MACE-MPA-0 (machine-learned potential) run on La2SbO2 (I4/mmm, tetragonal) finished: formation enthalpy = -2.84 eV/atom
optB86b-vdW run on MnFeNi2Ge2 (P-3m1, trigonal), 1:1 superlattice finished: formation enthalpy = -0.20 eV/atom
PET-OMat-S (machine-learned potential) run on HfTiTa2Nb2C6 (P3m1, trigonal), 2:2 superlattice finished: formation enthalpy = -0.73 eV/atom
MACE-MPA-0 (machine-learned potential) run on CdZnTe2 (P3m1) finished: formation enthalpy = -0.48 eV/atom
MACE-MPA-0 (machine-learned potential) run on CuAgGa2O4 (P3m1, trigonal), 2:2 superlattice finished: formation enthalpy = -1.12 eV/atom
DFT (LDA) run on In2SeS, two-dimensional crystal (remark: doubtful: it includes the strain energy of another functional's geometry) finished: formation enthalpy = -0.49 eV/atom
PBE+D3(BJ) run on TaWSe2S2 (P3m1, trigonal), 4:4 superlattice finished: formation enthalpy = -0.86 eV/atom
r2SCAN+D3(BJ) run on Al4SbAsBi2 (P-4m2), 3 + 3 superlattice (remark: doubtful: it includes the strain energy of another functional's geometry) finished: formation enthalpy = -0.15 eV/atom
PBEsol+D3 run on HgZnSeS (R3m, rhombohedral), 2:2 superlattice finished: formation enthalpy = -0.42 eV/atom
PET-OMat-S (machine-learned potential) run on AgPb (P4/nmm, tetragonal), 2:2 superlattice finished: formation enthalpy = 0.03 eV/atom
r2SCAN+rVV10 run on WMoS4 (P-6m2) finished: formation enthalpy = -1.03 eV/atom
DFT (PBE) run on Pb3CdSe4 (R-3m, rhombohedral) (remark: doubtful: it includes the strain energy of another functional's geometry) finished: formation enthalpy = -0.53 eV/atom
DFT (r2SCAN) run on MoS2, sheet (remark: doubtful: it includes the strain energy of another functional's geometry) finished: formation enthalpy = -0.97 eV/atom
PET-OMat-S (machine-learned potential) run on MnFeCo (I4mm) finished: formation enthalpy = 0.05 eV/atom
SevenNet-0 (machine-learned potential) run on BaSrO4 (C2/m, monoclinic), 2:2 superlattice finished: formation enthalpy = -1.86 eV/atom
SevenNet-0 (machine-learned potential) run on ZnCdO2 (P4/mmm) finished: formation enthalpy = -1.10 eV/atom
SevenNet-l3i5 (machine-learned potential) run on beta-W-type Nb3In finished: formation enthalpy = 0.01 eV/atom
MACE-MPA-0 (machine-learned potential) run on PdFePtNi (Pmmm) finished: formation enthalpy = -0.14 eV/atom
DFT (PBEsol) run on SrTl2 (P63/mmc, hexagonal) finished: formation enthalpy = -0.40 eV/atom
DFT (PBEsol) run on TiVCN (P4/mmm, tetragonal) finished: formation enthalpy = -1.14 eV/atom
DFT (PBEsol) run on iridium(IV) oxide, two-dimensional crystal (remark: doubtful: it includes the strain energy of another functional's geometry) finished: formation enthalpy = -0.59 eV/atom
r2SCAN+D3(BJ) run on Be2Br3Cl (Cm, monoclinic) finished: formation enthalpy = -1.40 eV/atom
PET-OMAD-S+D3(BJ) (machine-learned potential) run on CuPt-ordered GaAlAs2 (R3m, rhombohedral) finished: formation enthalpy = -0.31 eV/atom
r2SCAN+rVV10 run on Pd2SiGe (Pmc21, orthorhombic), 1:1 superlattice (remark: doubtful: it includes the strain energy of another functional's geometry) finished: formation enthalpy = -0.46 eV/atom
PET-OMat-S (machine-learned potential) run on Hg4S3Se (Amm2, orthorhombic) finished: formation enthalpy = -0.14 eV/atom
DFT (PBE) run on WSTe, sheet (remark: doubtful: it includes the strain energy of another functional's geometry) finished: formation enthalpy = -0.34 eV/atom
LAK run on Ag2TaNbO6 (R-3, rhombohedral), 1:1 superlattice (remark: doubtful: it includes the strain energy of another functional's geometry) finished: formation enthalpy = -2.24 eV/atom
DFT (PBEsol) run on Sc2ZrAs2SeS (Pmm2, orthorhombic), 2:2 superlattice finished: formation enthalpy = -1.32 eV/atom
DFT (PBE) run on Hf2Ti2CN (I-4m2, tetragonal), 1:1 superlattice (remark: doubtful: it includes the strain energy of another functional's geometry) finished: formation enthalpy = -0.92 eV/atom
PET-OMAD-S (machine-learned potential) run on InAlSbAs (R3m) finished: formation enthalpy = -0.18 eV/atom
DFT (PBE) run on Cu2AlInO4 (P3m1, trigonal), 2:2 superlattice finished: formation enthalpy = -1.21 eV/atom
DFT (PBE) run on tetrataenite (NiFe) finished: formation enthalpy = -0.06 eV/atom